Computed values

Within r2SCAN+rVV10, the reaction O(surface) + 2 HF(g) → 2 F(surface) + H2O(g) on rearranged form of fluorinated wurtzite ZnO(10-10), with F, after replacing 3.0 O per nm² by 2 F each (1.34 nm² cell) (remark: not checked against measurements; a rebuilt layer, which a real surface needn't reach) is found to have a mean reaction energy (from zero up to this coverage) of -1.59 eV and a mean reaction energy (from 2.2 per nm² up to this coverage) of -1.58 eV.
the gas-phase reaction AlMeCl2(PH3) → AlMeCl2 + PH3 was studied in a collision-limit estimate on ωB97M-V//PBE0-D3(BJ) (remark: not checked against measurements), where its log10 of an upper bound on the high-pressure rate constant in s⁻¹ (200 °C) equals 10.8, its log10 of an upper bound on the high-pressure rate constant in s⁻¹ (300 °C) equals 11.9 and its log10 of an upper bound on the high-pressure rate constant in s⁻¹ (400 °C) equals 12.6.